Hf11C8Cl6 (P3m1) | r2SCAN | E_p,mid/E_p,max of the three principal plasma energies: 1 | integrated solar absorptance A_sol of an optically flat surface: 56 % | luminous transmittance in daylight (200 nm film): 1 % | −ε′/ε″ (555 nm): 0.00 | reflectance (555 nm): 18 % | polarization-dependent reflectance difference (555 nm): 6 points
KTe2 (Pmma), wavelength: 633, thickness: 10 | r2SCAN (remark: only rough, in a semimetal) | E_p,mid/E_p,max of the three principal plasma energies: 0.90
SrIn (Fdd2, orthorhombic) | r2SCAN (remark: only rough, in a semimetal) | E_p,mid/E_p,max of the three principal plasma energies: 0.79
Tl3TaSe2 (R3m, rhombohedral) | r2SCAN+rVV10 | E_p,mid/E_p,max of the three principal plasma energies: 1 | integrated solar absorptance A_sol of an optically flat surface: 36 % | luminous transmittance in daylight (10 nm film): 47 % | −ε′/ε″ (633 nm): 0.61 | reflectance (633 nm): 54 % | polarization-dependent reflectance difference (633 nm): 41 points
Li2BaTb3ScTe6 (R3m) | r2SCAN | E_p,mid/E_p,max of the three principal plasma energies: 1 | integrated solar absorptance A_sol of an optically flat surface: 59 % | luminous transmittance in daylight (10 nm film): 82 % | −ε′/ε″ (633 nm): 0.00 | reflectance (633 nm): 17 % | polarization-dependent reflectance difference (633 nm): 10 points
PdPt2Ga6 (P-3m1, trigonal) | r2SCAN | E_p,mid/E_p,max of the three principal plasma energies: 1 | integrated solar absorptance A_sol of an optically flat surface: 22 % | luminous transmittance in daylight (10 nm film): 47 % | −ε′/ε″ (532 nm): 1.27 | reflectance (532 nm): 67 % | polarization-dependent reflectance difference (532 nm): 1 points
Co3GeSi5 (P4/nmm) | r2SCAN | E_p,mid/E_p,max of the three principal plasma energies: 1 | integrated solar absorptance A_sol of an optically flat surface: 43 % | luminous transmittance in daylight (10 nm film): 52 % | −ε′/ε″ (555 nm): 0.00 | reflectance (555 nm): 28 % | polarization-dependent reflectance difference (555 nm): 1 points
La3Ir (Pnma, orthorhombic) | r2SCAN | E_p,mid/E_p,max of the three principal plasma energies: 0.98 | integrated solar absorptance A_sol of an optically flat surface: 39 % | luminous transmittance in daylight (10 nm film): 32 % | −ε′/ε″ (633 nm): 0.45 | reflectance (633 nm): 61 % | polarization-dependent reflectance difference (633 nm): 5 points
Ta2Zn3Al14Ge (P4/nmm) | r2SCAN | E_p,mid/E_p,max of the three principal plasma energies: 1 | integrated solar absorptance A_sol of an optically flat surface: 22 % | luminous transmittance in daylight (10 nm film): 13 % | −ε′/ε″ (633 nm): 0.79 | reflectance (633 nm): 75 % | polarization-dependent reflectance difference (633 nm): 10 points
MgIrB (P6222) | r2SCAN | E_p,mid/E_p,max of the three principal plasma energies: 1 | integrated solar absorptance A_sol of an optically flat surface: 53 % | luminous transmittance in daylight (10 nm film): 25 % | −ε′/ε″ (633 nm): 0.00 | reflectance (633 nm): 46 % | polarization-dependent reflectance difference (633 nm): 14 points
Na2Zn9Al8 (P63/mmc) | r2SCAN | E_p,mid/E_p,max of the three principal plasma energies: 0.67 | integrated solar absorptance A_sol of an optically flat surface: 21 % | luminous transmittance in daylight (10 nm film): 10 % | −ε′/ε″ (633 nm): 0.90 | reflectance (633 nm): 80 % | polarization-dependent reflectance difference (633 nm): 4 points
Ho3AsSeS (P63mc, hexagonal) | r2SCAN+rVV10 | E_p,mid/E_p,max of the three principal plasma energies: 1 | integrated solar absorptance A_sol of an optically flat surface: 47 % | luminous transmittance in daylight (10 nm film): 73 % | −ε′/ε″ (633 nm): 0.99 | reflectance (633 nm): 56 % | polarization-dependent reflectance difference (633 nm): 12 points
Pd5CdS (P4/mmm, tetragonal) | r2SCAN | E_p,mid/E_p,max of the three principal plasma energies: 0.90 | integrated solar absorptance A_sol of an optically flat surface: 38 % | luminous transmittance in daylight (10 nm film): 24 % | −ε′/ε″ (633 nm): 0.37 | reflectance (633 nm): 62 % | polarization-dependent reflectance difference (633 nm): 5 points
NaLiAu4 (F-43m, cubic) | r2SCAN | E_p,mid/E_p,max of the three principal plasma energies: 1 | integrated solar absorptance A_sol of an optically flat surface: 31 % | luminous transmittance in daylight (10 nm film): 46 % | −ε′/ε″ (633 nm): 1.74 | reflectance (633 nm): 76 % | polarization-dependent reflectance difference (633 nm): 0 points
GeSb3Se6 (R3, rhombohedral) | r2SCAN | E_p,mid/E_p,max of the three principal plasma energies: 1 | integrated solar absorptance A_sol of an optically flat surface: 52 % | luminous transmittance in daylight (10 nm film): 20 % | −ε′/ε″ (633 nm): 0.00 | reflectance (633 nm): 48 % | polarization-dependent reflectance difference (633 nm): 2 points
Ta2NbN4 (I4/mmm, tetragonal) | r2SCAN+rVV10 | E_p,mid/E_p,max of the three principal plasma energies: 1 | integrated solar absorptance A_sol of an optically flat surface: 34 % | luminous transmittance in daylight (10 nm film): 27 % | −ε′/ε″ (633 nm): 0.00 | reflectance (633 nm): 68 % | polarization-dependent reflectance difference (633 nm): 3 points
MgBi2O (Pmna, orthorhombic) | r2SCAN | E_p,mid/E_p,max of the three principal plasma energies: 0.60 | integrated solar absorptance A_sol of an optically flat surface: 16 % | luminous transmittance in daylight (10 nm film): 16 % | −ε′/ε″ (633 nm): 1.30 | reflectance (633 nm): 89 % | polarization-dependent reflectance difference (633 nm): 4 points
MgCoGa2 (I4/mmm, tetragonal) | r2SCAN+rVV10 | E_p,mid/E_p,max of the three principal plasma energies: 1 | integrated solar absorptance A_sol of an optically flat surface: 46 % | luminous transmittance in daylight (10 nm film): 20 % | −ε′/ε″ (633 nm): 0.00 | reflectance (633 nm): 50 % | polarization-dependent reflectance difference (633 nm): 8 points
FeCo2Si6 (Cmcm, orthorhombic) | r2SCAN | E_p,mid/E_p,max of the three principal plasma energies: 0.65 | integrated solar absorptance A_sol of an optically flat surface: 50 % | luminous transmittance in daylight (10 nm film): 44 % | −ε′/ε″ (555 nm): 0.00 | reflectance (555 nm): 34 % | polarization-dependent reflectance difference (555 nm): 7 points
Pd2PtZnAl2 (Pmc21, orthorhombic) | r2SCAN | E_p,mid/E_p,max of the three principal plasma energies: 0.98 | integrated solar absorptance A_sol of an optically flat surface: 26 % | luminous transmittance in daylight (10 nm film): 58 % | −ε′/ε″ (800 nm): 4.76 | reflectance (800 nm): 92 % | polarization-dependent reflectance difference (800 nm): 1 points
L10 MgIn | r2SCAN | E_p,mid/E_p,max of the three principal plasma energies: 1 | integrated solar absorptance A_sol of an optically flat surface: 16 % | luminous transmittance in daylight (10 nm film): 12 % | −ε′/ε″ (633 nm): 0.81 | reflectance (633 nm): 81 % | polarization-dependent reflectance difference (633 nm): 15 points
eta-MgZn2 (P63/mmc) | r2SCAN | E_p,mid/E_p,max of the three principal plasma energies: 1 | integrated solar absorptance A_sol of an optically flat surface: 23 % | luminous transmittance in daylight (10 nm film): 10 % | −ε′/ε″ (800 nm): 0.35 | reflectance (800 nm): 74 % | polarization-dependent reflectance difference (800 nm): 8 points
Ho2NiGe6 (Amm2, orthorhombic) | r2SCAN | E_p,mid/E_p,max of the three principal plasma energies: 0.90 | integrated solar absorptance A_sol of an optically flat surface: 40 % | luminous transmittance in daylight (10 nm film): 21 % | −ε′/ε″ (633 nm): 0.02 | reflectance (633 nm): 59 % | polarization-dependent reflectance difference (633 nm): 17 points
Zr5C4Cl2 (P-3m1, trigonal) | r2SCAN | E_p,mid/E_p,max of the three principal plasma energies: 1 | integrated solar absorptance A_sol of an optically flat surface: 57 % | luminous transmittance in daylight (200 nm film): 1 % | −ε′/ε″ (555 nm): 0.00 | reflectance (555 nm): 31 % | polarization-dependent reflectance difference (555 nm): 4 points